Computed values

crystal & space group & theory & result \\
\hline
La$_{5}$P$_{4}$As & Immm & HSE06 & formation energy -1.80 eV/atom \\
rhombohedral RbLi2BiCl6 & R-3 & DD-r2SCANH & calculated band gap 6.48 eV \\
Au$_{2}$ZnSnS$_{3}$Se & P1 & r2SCAN+SOC & electron effective mass 0.57 m_e \\
HfTa$_{2}$Nb$_{2}$ & C2/m & LDA & formation energy 0.04 eV/atom \\
MgTi$_{2}$Ir & Fm$\bar{3}$m & optPBE-vdW & volume 16.2 Å³/atom \\
Sr$_{2}$GeAl$_{7}$ & P$\bar{4}$m2 & HSE12 & calculated band gap 0.00 eV \\
BaSrPtI & P2$_{1}$/m & r2SCAN & volume 35.4 Å³/atom \\
Al$_{4}$Se$_{5}$S & P1 & PBEsol & bulk modulus 33 GPa \\